{"formula": "a Si dangling bond (backed by three O) with added H near the interface of SiO2 on Si(110) (model 2)", "case": "3.5 Å into the amorphous SiO2 from interface 1", "xc": "HSE06", "remark": "one site in one model; a lower structure may be missing; this method missed its lab check", "H passivation (binding) energy vs. interstitial H at 4.1 Å depth in amorphous SiO2, EF − EV = 0 in Si, positive if bound [eV]": 1.86, "binding energy of H relative to an interstitial H 4.1 Å into the amorphous SiO2, EF at midgap of Si (positive = bound) [eV]": 2.98, "H binding energy (positive if bound) relative to interstitial H 4.1 Å into amorphous SiO2, Fermi level at the CBM of Si [eV]": 3.43}
{"formula": "AlN(10-10), with one NH2 on each top Al and one H on each top N", "case": "band of the antisymmetric Al-N stretch of NH bonded to three Al (2 modes per cell) at the reacting site after the step N-H* + N-Hf(NH2)3* → (N)2Hf(NH2)2* + NH3 (earlier: HfCl4 binds at N-H and loses Cl as HCl, then NH3 replaces the grafted group's Cl with NH2, releasing HCl (three times)), 0.9 nm² cell", "xc": "r²SCAN+rVV10", "remark": "the product may have lower forms; less sure, as it couples to atoms that were held", "intensity-weighted centroid of the harmonic frequencies [cm-1]": 685}
{"formula": "cubic BN (F-43m) with C on 6.25% of the B sites (5.3×10²¹ cm⁻³)", "case": "periodic array of neutral dopants, at the undoped r2SCAN lattice, site symmetry 3m, no spin-orbit coupling", "xc": "LAK on r²SCAN geometries", "remark": "not checked against measurements; the valence band edge is ill-defined", "calculated average energy above Ev of the dopant-induced gap band in the majority-spin channel [eV]": 3.55, "calculated bottom of the majority-spin impurity band in the band gap, measured from the valence band maximum [eV]": 3.03, "calculated E_top − E_VBM of the majority-spin in-gap impurity band [eV]": 3.75, "occupation of the spin-up (majority) impurity band in the bandgap [%]": 100, "weight of the majority-spin in-gap impurity states on the C site [%]": 46, "fraction of the majority-spin in-gap impurity band localized on the nearest neighbors of C [%]": 33}
{"formula": "ZrSiO4", "sg": "I41/amd", "case": "F on O's site next to N on O's site, in its lowest form at each charge", "xc": "HSE06", "remark": "its two charges lie on unlike sites or axes; not checked against measurements", "(0/+1) donor level above the valence band [eV]": 2.09, "pressure coefficient of the (+1/0) charge transition level with respect to the valence band edge [meV/GPa]": -4, "pressure dependence of the (+1/0) level depth below EC, d(EC − ET)/dP [meV/GPa]": 32}
{"formula": "gas-phase dissociative attachment (e + FeI2(CO)2 → CO + FeI2(CO)⁻)", "xc": "CCSD(T)//ωB97X-D3(BJ)", "remark": "not checked against measurements; a ground state's spin is unsure", "thermodynamic threshold energy at 0 K [eV]": -2.20}
{"formula": "W", "sg": "Im-3m", "case": "ordered alloy with Mo on 1 of 16 W sites, neutral W15Mo cell of symmetry Pm-3m", "xc": "r2SCAN", "mean lattice parameter ⟨a⟩ (host-cell basis) [Å]": 3.166}
{"formula": "4H-SiC", "case": "C interstitial neighboring a substitutional vanadium impurity at the Si site, 4H polytype, charge +2, spin 1/2, on the quasi-cubic site of Si, about Cs symmetry, nucleus: C with 3 Si at 1.86 to 1.91 Å and 1 V at 1.89 Å, 1.89 Å from the atom with the most spin, mean of 2 alike", "xc": "r²SCAN on HSE06 geometries", "remark": "in a test radical the isotropic part was over 25% off the all-electron value", "A_iso(¹³C) [MHz]": 1.85, "anisotropic ¹³C HFC A_aniso (A∥ = A_iso + 2A_aniso) [MHz]": 5.08}
{"formula": "the gas-phase protolysis Rh(OH)2Cl + H2O → Rh(OH)3 + HCl", "xc": "r²SCAN-D4//ωB97X-D3(BJ)", "remark": "the same calculation in ωB97M-V missed its lab check on activation energies; the saddle lies below the separated products", "enthalpy of the singlet transition state relative to the separated reactants at 298 K [kJ mol⁻¹]": 37.8}